Simulation summary

HSE06@PBE gives a two-dimensional crystal of hexagonal BN (P-6m2) (3 layers) an electron affinity χ of 0.8 eV. When BN (cubic, F-43m) is measured, the electron affinity is -0.3 eV. DFT (LDA) gives the (1 0 0) C54 TiSi2 surface (6.0 Å film) a vacuum work function of 4.2 eV. In experiments on TiSi2 (Fddd), the work function is 3.95 eV. DFT (PBEsol) predicts that the (0001) hexagonal ReRu3 surface (P6_3/mmc) (8.6 Å film) has a vacuum work function of 5.1 eV. MACE-MPA-0 (machine-learned potential) gives YLaGe2O7 (C2) a Voigt–Reuss–Hill shear modulus of 30.56 GPa, an E_Hill of 83.57 GPa and a frequency of the highest optical mode at Γ in the computed cell of 791.6 cm⁻¹.